Within r²SCAN, K2CuHgF6 in I4/m is found to have an average volume per atom of 15 Å³ per atom.

Within r²SCAN, Np2H2TeS in P-3m1 is found to have an EFG V_zz (S) of 0.89 ×10²¹ V/m², a S-site field-gradient asymmetry parameter of 0.00, a S NQCC (absolute value) of 1.49 MHz and a highest ν_NQR(S) of 0.746 MHz.

NbVW4 in P4/mmm was studied in r²SCAN, where its shear modulus equals 120 GPa, its Young's modulus E equals 313 GPa, its lateral contraction ratio ν equals 0.31, its D_calc equals 15.5 g/cc, its bulk modulus B equals 274 GPa and its A_U equals 0.16.

titanium trichloride (TiCl3) in P-1 was studied in r2SCAN+U+rVV10, where its electron effective mass at 4° from [101] equals 7.0 m_e and its electron effective mass at 5° from [10−1] equals 18 m_e.

Within r2SCAN+U+rVV10, K2Cu2MnCl6 in C2/m is found to have an EFG V_zz (K) of -0.62 ×10²¹ V/m², a K-site field-gradient asymmetry parameter of 0.26, a K NQCC (absolute value) of 0.900 MHz, a highest ν_NQR(K) of 0.455 MHz, an EFG V_zz (Cu) of 11.7 ×10²¹ V/m² and a Cu-site field-gradient asymmetry parameter of 0.02.

Within r²SCAN, VFe2Pd in P4/mmm is found to have a μ_V of -2.10 Bohr magnetons, a μ_Fe of 2.73 Bohr magnetons and a μ_Pd of 0.04 Bohr magnetons.

Within r²SCAN, Sc4Rh2Pt3 in C2/m is found to have a bare Drude plasma energy of 3.69 eV, a smallest principal Drude plasma energy ħω_p of 3.48 eV, a ħω of the lowest plasmon of 11.84 eV, a localised surface plasmon Q factor (−ε_1/ε_2) for 633 nm light of 0.02, a solar absorptance of an opaque sample of 43 % and a fraction of daylight transmitted by a 10-nm-thick film of 30 %.

ScPd4Cu in C2/m was studied in r²SCAN, where its ε_2^inter(3 eV) equals 14 and its ε_2^inter(5 eV) equals 6.9.